Computed values

Compound  Space group  Case  Theory  Remark  Result
amorphous multicomponent oxide with In, Ga and Zn cations in a mole ratio of 1:3:2  -  In atom (neighbours O at 2.08, 2.09, 2.10, 2.17, 2.38 and 2.39 Å; nearest metal Zn at 2.94 Å; 2.59 Å from the defect) at interstitial H (charge +1; as a hydroxyl; nearest metals Zn at 2.3 Å, In at 2.6 Å, Ga at 2.8 Å, Zn at 2.9 Å and Ga at 2.9 Å)  LAK ΔSCF on r2SCAN geometries  not checked against measurements; a learned potential made the glass; includes a lasting rearrangement of the glass; without the cell's charged background, about 0.2 eV higher per unit of positive charge  In 3d core-level shift (CLS) from the mean In binding energy in the pristine film -0.06 eV
Rh(111) (clean surface)  -  Cl atom (bonded to W, and to Rh of the surface) of intact adsorbed WOCl4, coverage 1.01 per nm²  r2SCAN ΔSCF on r2SCAN+rVV10 geometries  not checked against measurements; partly dissociated, with a bond stretched by over 18%; at best metastable, as a reacted form is lower  Cl 2p3/2 binding energy shift relative to Cl bonded to W in gas-phase WOCl4 (work function of the adsorbate-free surface added) -1.97 eV; Cl 2p3/2 BE shift, initial-state part (adsorbate-free surface WF added, reference: Cl bonded to W in gas-phase WOCl4) 0.61 eV; Cl 2p3/2 BE shift due to final-state effects, referenced to Cl bound to W in WOCl4 vapor (WF of the adsorbate-free surface added to the BE) -2.58 eV
an O vacancy with added H near the interface of orthorhombic HfO2(100) on amorphous SiO2  -  0.3 Å into the orthorhombic HfO2 from interface 1  r2SCAN  one site in one model; includes a wider rearrangement of the stack; not checked against measurements  energy released on binding a free H atom, with the defect in charge state +1 both before and after 3.63 eV; energy released on binding a free H atom, with the defect in charge state -1 both before and after 3.23 eV; binding energy (positive if bound) relative to a free H atom (Fermi level at the CBM of orthorhombic HfO2) 2.69 eV
ordered Hf0.5Zr0.5O2  No. 7  C_O–La_Hf, polar orthorhombic phase, Hf and Zr in alternate (001) planes, charge 0, spin 1/2, on the O site with 2 Hf and 2 Zr at a mean 2.19 Å, about C1 symmetry, nucleus: C with 1 O at 1.40 Å, 2 Zr at 2.15 to 2.59 Å, 1 Hf at 2.17 Å and 1 La at 2.58 Å, part of the defect and with the most spin  HSE06  this charge is never the stable one  ¹³C isotropic hyperfine parameter a_iso 36.4 MHz; b(¹³C) (where A∥ = a + 2b) 55.3 MHz; site spin magnetisation (Voronoi-cell integration) 0.595 electrons; Ns↑ − Ns↓ in the atom's PAW sphere 0.015 electrons; p-projected spin magnetization within the atom's PAW sphere 0.293 electrons
rearranged form of amorphous HfO2 with F, then modified (added HF: 5.0 per nm²)  -  recoil ejection of H from the surface, kick along the outward normal to the H atom, which has 1 H-F bond to the surface and lies 2.36 Å below the highest atom, 1.19 nm² cell at 0 K  RPBE on r2SCAN geometries  not checked against measurements; a learned potential made the glass  rigid dissociation energy for loss of neutral H (no atoms relaxed) 5.60 eV
theta-Al2O3  No. 12  Mg_Al–Mg_Al, charge +1, spin 3/2, on the Al site with 4 O at a mean 1.77 Å and the Al site with 6 O at a mean 1.93 Å, about C1 symmetry, nucleus: O with 2 Al at 1.82 to 1.92 Å and 1 Mg at 1.93 Å, 2.97 Å from the atom with the most spin  r2SCAN on HSE06 geometries  -  quadrupolar coupling constant χ of oxygen-17 -8.18 MHz; site spin magnetisation (Voronoi-cell integration) 0.553 electrons
polar orthorhombic (Pca21) ZrO2 with Sr on 3.12% of the cation sites and Ta on 6.25% of the cation sites  -  stress-free, one quasi-random Zr29Ta2SrO64 cell, uniform polarization reversal with the polar and spacer layers swapping roles  LDA  the same calculation in r2SCAN+rVV10 missed its lab check; real films switch at far lower fields  forward-switching intrinsic Ec, from the steepest gradient of the energy–polarization path 9.9 MV/cm; intrinsic coercive field from the maximum slope of the switching path, backward 10.3 MV/cm
amorphous gallium zinc oxide with an atomic Ga:Zn ratio of 2:1  -  Ga atom (with a share of the trapped electrons; neighbours O at 1.86, 1.87 and 1.92 Å; nearest metal Ga at 2.43 Å; 1.75 Å from the defect) at an O vacancy (charge 0; the missing O was bonded to 2 Ga and 1 Zn; nearest metals Ga at 1.4 Å, Ga at 1.7 Å, Zn at 2.3 Å, Ga at 3.1 Å and Ga at 3.1 Å)  r2SCAN  a learned potential made the glass  Δns in the atomic sphere relative to the same atom without the defect 0.07
Al2Sc  No. 227  unsupported (110) film with a thickness of 0.36 nm, made, 3 atomic layers, both faces Al-terminated, 300 K, current along [1-10]  r2SCAN  not checked against measurements; magnetic here, unlike the bulk, perhaps spuriously  ballistic conductance per unit width for a Fermi level shift of -0.2 eV 4.91 G₀/nm; ballistic conductance per unit width for a Fermi level shift of -0.1 eV 3.90 G₀/nm; ballistic conductance per unit width for a Fermi level shift of +0.1 eV 2.33 G₀/nm; ballistic conductance per unit width for a Fermi level shift of +0.2 eV 1.89 G₀/nm
(2×2)-O/Ir(111), 0.25 ML in fcc hollow sites  -  band of the C-C stretch of CH bonded to two C and Pt (mixed with the bend of CH bonded to two C and Pt; the higher in wavenumber of 2 such; one mode per cell) at the reacting site after the step Pt(MeCp)Me3 → C9H15Pt* + H* (Pt(MeCp)Me3 dissociates at a C-H bond of the ring's methyl), 1.0 nm² cell  PBEsol  the product may have lower forms  mean bond length ⟨r⟩ of the stretching bonds 1.408 Å
AlN (wurtzite), Si content 6.25% of cation sites, compensating cation vacancies 2.08% of cation sites  -  (0001) film at 0% biaxial strain, one quasi-random Al44Si3N48 cell, lowest unconstrained path found for polarization reversal in 48 formula units  r2SCAN+rVV10  not checked against measurements  barrier height for polarization switching 71.5 meV per formula unit
reaction Ru(cymene)(chd)* → Ru(cyclo[CH2CHCHCHCHCH])(cymene)* + H* on Ru(0001) precovered with 5.0 O per nm²  -  1.59 nm² cell, chd: 1,3-cyclohexadiene, cymene: p-cymene  RPBE//rev-vdW-DF2  -  ΔEa,app (covered − clean), with gas-phase reference states 0.45 eV
alpha-quartz SiO2  -  B_Si–P_Si, net spin 0 μB at charge 0 and 1 μB at charge -1, in a metastable form at charge 0  r2SCAN  one charge is never the lowest (negative U); such energies were too low in their lab check  E_abs for electron photoemission to the conduction band from q = -1 (vertical) 3.66 eV; vertical emission energy for radiative hole capture at charge state -1 2.95 eV
bare hexagonal La2O3(0001)  -  Br atom (bonded to 2 La of the surface; accepting an H bond from O) of reacted HBr (split into Br (on La) and H (on O)), coverage 0.83 per nm²  r2SCAN on r2SCAN+rVV10 geometries  other products may be lower  Q_Bader of Br (ground state) -0.77 e
ordered In0.5Al0.5P  No. 115  Co_i defect  r2SCAN  -  Q_Bader(Co), q = +2 0.57 e; Q_Bader(Co), q = +1 0.34 e; Q_Bader(Co), q = 0 -0.01 e; Q_Bader(Co), q = -1 -0.26 e
amorphous gallium zinc oxide with an atomic Ga:Zn ratio of 5:1  -  Ga atom (bonded to 4 O; 3.06 Å from the defect) at interstitial H (charge +1; as a hydroxyl; nearest metals Ga at 2.5 Å, Ga at 2.6 Å, Ga at 3.1 Å, Ga at 3.4 Å and Ga at 3.5 Å)  r2SCAN  not checked against measurements; a learned potential made the glass; without the cell's charged background, about 0.2 eV higher per unit of positive charge; with the core hole its sign may differ  ΔEB(Ga 1s, initial state) with respect to the pristine-film Ga average 0.17 eV; Ga 1s binding energy shift without final-state effects, relative to the same atom in the absence of the defect 0.11 eV
hydroxylated β-Ga2O3(010) at a terminal OH coverage of 5.8 nm⁻² and a bridging OH coverage of 5.8 nm⁻²  -  surface Ga atom (bonded to 5 O, and to O of the adsorbate; 1.8 Å below the adsorbate-free surface's top heavy atom) beside the adsorbed product of the step O-GaMe2* + O3 → O-GaMe(OOOMe)* (earlier: GaMe3 binds at O-H and loses Me as CH4), coverage 0.73 per nm²  r2SCAN+rVV10  the product may have lower forms  smallest bond length d(Ga–O) 1.89 Å; d_max(Ga–O) 2.11 Å; surface–adsorbate Ga–O bond length 2.10 Å
the transition state of the gas-phase ligand exchange RuHF4 + SiH4 → RuH2F3 + SiH3F  -  quartet path  ωB97X-D3(BJ)  -  imaginary-mode wavenumber (magnitude) 221 cm⁻¹; r_Ru–Si (extra reactant–reactant bond) 2.97 Å; Mayer bond index of the additional Ru–Si bond joining the two reactants 0.20; Hirshfeld fragment charge (first reactant) -0.06 e; spin density summed over the first reactant's atoms 2.76
wurtzite AlN  P63mc  O on N's site next to Sc on Al's site, charge -1, Cs symmetry, atom: the defect's O, with 3 Al and 1 Sc as neighbours  r2SCAN  -  single-atom spring constant k_max along the stiffest direction with all other atoms clamped 30.5 eV/Å²; on-site force constant along the intermediate principal axis (all other atoms fixed) 18.0 eV/Å²; self-force constant along the softest principal axis with the rest of the lattice frozen 12.5 eV/Å²
bare monoclinic ZrO2(-111) slab  -  one impact of a neutral 25 eV Ar atom, incident along the normal, aimed at a point 0.1 Å from the highest Zr atom, on a line that passes 1.71 Å from O at the top and 0.10 Å from Zr 0.9 Å below the top, slab at 0 K, depths below the host's highest atom, negative above it  r2SCAN molecular dynamics  one trajectory, not a mean  depth of the incident particle at 40.9 fs -0.84 Å; depth of the incident particle at 55.2 fs -1.54 Å; depth of the incident particle at 67.5 fs -2.17 Å
Al0.75Sc0.25N:Hf,C (layered hexagonal, planarity enforced, Hf = 4.17% of cations, C = 4.17% of anions)  -  stress-free, one quasi-random Al34Sc12Hf2C2N46 cell  r2SCAN+rVV10  -  cell volume normalized per cation site 21.71 Å^3; unit-cell c/a ratio 1.263
the reaction Mo(C6H6)(CO)3* → Mo(cyclo[CCHCHCHCHCH])(CO)3* + H* on Mo(110) precovered with 9.1 NH per nm²  -  1.75 nm² cell  rev-vdW-DF2  the barrier may be too high, as the path starts above the reactants' lowest state; counts from the reactant's rearranged layer; the top may be too high, as its layer is in a higher form than the reactant's  C-H bond length in the transition state (breaking bond) 1.46 Å; absolute value of the transition-state imaginary frequency, frozen slab 978 cm⁻¹; net Bader charge of the adsorbate at the transition state -2.02 e; change in forward activation energy on including zero-point energy -0.16 eV
F_i near the a-HfO2/a-In3GaZn2O8 interface  -  0.6 Å into the amorphous HfO2 from interface 2, bonded to 1 Hf at charge +1, bonded to 2 Hf at charge -1  HISS  one site in one model; a metastable level in HSE06; includes a wider rearrangement of the stack; not converged with the cell's size; the same calculation in HSE06 missed its lab check  thermodynamic charge-state transition energy (0/-1) measured from the valence band top of amorphous In3GaZn2O8 1.41 eV
IrSi  No. 62  diffusion of interstitial Au, axes b < a < c  RPBE on r2SCAN geometries  not checked against measurements  migration energy along [010] 1.46 eV; migration barrier in all three dimensions 2.24 eV; dissolution energy of Au at the rate-limiting saddle point (reference: bulk gold) 3.99 eV; energy cost of the true interstitial over the most stable form, where it replaces a host atom on its site 1.15 eV; diffusion barrier between interstitial sites, excluding paths that rest on a host atom's site 2.06 eV